Computed values

Compound, System, Theory, Remark, Result
a regular Si-Si bond with added H and OH near the interface of SiO2 on Si(001), 0.2 Å into the amorphous SiO2 from interface 2, HISS, one site in one model; shallow levels aren't counted; a lower structure may be missing; its depth differs with its charge, charge state stable for all Fermi levels in the Si band gap 0.00 e
the reaction SiH3OCH3* → CH3O* + SiH3* on Si-terminated ZrSi2(021) (axes c < a < b), -, harmonic transition-state theory on rev-vdW-DF2, this method missed its lab check on barriers, log10 of the forward rate coefficient in s⁻¹ at 200 °C 11.3; log10 of the forward rate coefficient in s⁻¹ at 300 °C 11.7; log10 of the forward rate coefficient in s⁻¹ at 400 °C 11.9; log10 of the backward rate constant in site⁻¹ s⁻¹ at 300 °C and unit coverages -0.3; log10 of the reactive uptake coefficient per gas-surface collision at T = 300 °C -0.1